MACE-MPA-0 (machine-learned potential) predicts that Mg2PbGeP4 (I-4) has a formation energy of -0.19 eV/atom.
vdW-DF3-opt2 predicts that monoclinic ReBa2H7 (No. 8) has a formation energy of -0.45 eV/atom.
AM05 predicts that trigonal Al3CoIr2 (No. 164) has a formation energy of -0.82 eV/atom.
MS-PBEl predicts that rhombohedral Ti2GeN (No. 166) has a formation energy of -1.11 eV/atom.
rVV10 gives rhombohedral Zn3AuCa2 (No. 166) a formation energy of -0.43 eV/atom.
DFT-r2SCAN predicts that trigonal ZrLaPO6 (No. 149) has a formation energy of -3.07 eV/atom.
PET-OMAD-S (machine-learned potential) predicts that CuGePSe (R3m) has a formation energy of -0.16 eV/atom.
rev-vdW-DF2 gives tetragonal Sn3AuNi4 (No. 123) (remark: doubtful: it includes the strain energy of another functional's geometry) a formation energy of -0.07 eV/atom.
PET-OMAD-S (machine-learned potential) gives BaCa3Be2N4 (Amm2) a formation energy of -0.89 eV/atom.
DFT-PBEsol gives orthorhombic Pd4VTa5 (No. 65) (remark: doubtful: it relaxed to a cell whose proportions differ from the given one's by over 8%) a formation energy of -0.29 eV/atom.
DFT-r2SCAN gives trigonal Al2Ga4NSb5 (No. 156) a formation energy of -0.03 eV/atom.
SCAN predicts that tetragonal CdK2SiTe4 (No. 121) has a formation energy of -0.70 eV/atom.
MS0 gives rhombohedral ordered Mg0.6Zn0.4Se (No. 166) a formation energy of -0.91 eV/atom.
LAK gives monoclinic AlGaInBSb4 (No. 6) (remark: doubtful: it includes the strain energy of another functional's geometry) a formation energy of 0.05 eV/atom.
rVV10 predicts that trigonal Sn7Ge3PbSi (No. 156) (remark: doubtful: it includes the strain energy of another functional's geometry) has a formation energy of 0.12 eV/atom.
SevenNet-0 (machine-learned potential) gives Rb4SnP2 (R-3m) a formation energy of -0.30 eV/atom.
SCAN predicts that tetragonal NiPtMo2 (No. 139) (remark: doubtful: it includes the strain energy of another functional's geometry) has a formation energy of -0.20 eV/atom.
GAM predicts that tetragonal Pt4Ti3 (No. 139) has a formation energy of -0.62 eV/atom.
DFT (LDA) predicts that trigonal WPtPbO6 (No. 149) has a formation energy of -1.66 eV/atom.
DFT-r2SCAN predicts that CaRu2S5O (Cm) has a formation energy of -0.82 eV/atom.
r²SCAN+rVV10 predicts that Pb3Si2C3 (Fmm2) (remark: doubtful: it includes the strain energy of another functional's geometry) has a formation energy of 0.74 eV/atom.
DFT-r2SCAN gives tetragonal GaPSe4 (No. 112) (remark: doubtful: it includes the strain energy of another functional's geometry) a formation energy of -0.36 eV/atom.
DFT-r2SCAN gives orthorhombic BiAu2In (No. 59) a formation energy of -0.15 eV/atom.
RPA@r²SCAN gives hexagonal Pt3YB2 (No. 191) a formation energy of -0.58 eV/atom.